InNbO4 (P2/c) by DD-RSH-CAM with spin-orbit coupling => computed smallest vertical gap relative to the band gap Eg, both from DD-RSH-CAM 0.16 eV
Mo5B3(001) surface (No. 140) by r²SCAN => E_vac − EF 4.5 eV